DFT results

- CaAl2As2O7 in R-3c, (11-20) surface: r2SCAN surface formation energy 0.70 J/m²
- dry ice (CO2), (201) surface: r2SCAN+rVV10 surface formation energy 0.15 J/m²
- ordered GaAs0.875P0.125 in F-43m, (331) surface: r2SCAN (remark: may be polar) surface formation energy 0.93 J/m²
- L11 PdAg in R-3m, (10-14) surface: r2SCAN+rVV10 surface formation energy 1.73 J/m²